First-principles data

We ran PBEsol on tetragonal ScFe2CoC (space group No. 123) and found that its minimum optical phonon frequency ω_min at the Γ point (imaginary modes negative) is 174.8 cm^-1.

When orthorhombic HgBr2 (space group No. 36) (under an applied pressure of 4.5 GPa) is calculated with optB88-vdW, the theoretical E_gap is 1.69 eV. In experiments on HgBr2 (Cmc21) at ambient pressure, the band gap is 3.5 eV (end member of Hg(BrxI1-x)2).

We ran MACE-MPA-0 (machine-learned potential) on tetragonal Mn3FeNi2 (space group No. 123) and found that its minimum optical phonon frequency ω_min at the Γ point (imaginary modes negative) is 132.2 cm^-1.

We ran r²SCAN+D3(BJ) on trigonal VPt3Se6Te2 (space group No. 156) (ε_[11-20] = -2%, uniaxial) (remark: doubtful: the cells may differ in a second way, such as a distortion that only some of them made, so their differences needn't come from the stated change) and found that its N(E) within ~0.4 eV of EF is 0.334 states/eV per atom.

We ran LDA on orthorhombic MoRu5 (space group No. 65) (under an applied pressure of 6 GPa) and found that its theoretical E_gap is 0.00 eV.

We ran PBEsol on LiZn2GaS4 (space group I-42m) (-2.4% biaxial strain in the (100) plane, other dimensions held) and found that its E_strain is 11.39 meV per atom and its mean in-plane normal stress in the tension-positive convention is -3.684 GPa.

We ran r²SCAN+rVV10 on Cr2B3 (space group Cmcm) and found that its E_form is -0.35 eV per atom.

We ran PBEsol on orthorhombic Ga5Al3P8 (space group No. 38) (ε_[001] = -3%, uniaxial) and found that its average volume per atom is 20.0 Å3/atom.

We ran r2SCAN on rhombohedral NiMn2TiO6 (space group No. 146) and found that its net magnetization is 0.60 Bohr magnetons per atom.

When orthorhombic PtIrCu2Al2 (space group No. 42) is calculated with HSE06, the N(E) within ~0.2 eV of EF is 0.367 states/eV per atom.

We ran HSE06 on trigonal MgCu2F6 (space group No. 162) and found that its net magnetization is 0.22 Bohr magnetons per atom.

We ran PBEsol+DMFT on tetragonal FeRh7 (space group No. 139) and found that its theoretical E_gap is 0.00 eV.

When hexagonal Ba6AlBiSb (space group No. 174) is calculated with HSE06 (remark: doubtful: it includes the strain energy of another functional's geometry), the E_form is -0.69 eV per atom.

When orthorhombic TaCo (space group No. 71) is calculated with PBEsol, the E_form is -0.20 eV per atom.

When B2AsBi (space group R3m) is calculated with HSE06, the theoretical minimum direct band gap is 0.845 eV.

When monoclinic RbCrI3 (space group No. 12) (AFM stacking of FM (001) layers) is calculated with WC, the theoretical E_gap is 0.00 eV.